{"formula": "Co substituting for Ni at the (101) twin boundary in MnP-type NiSi", "case": "substituting for Ni 1.8 Å from the boundary plane, one solute atom per 1.01 nm²", "xc": "r2SCAN", "remark": "not checked against measurements", "E_seg vs. substitutional solute in bulk NiSi (E_seg < 0: segregation favored) [eV]": 0.19}